At the r2SCAN, of the electrons alone, at long wavelengths level, RaLiCl3 (R-3c) shows a real part of the refractive index of 1.766 and a birefringence δ of 0.005.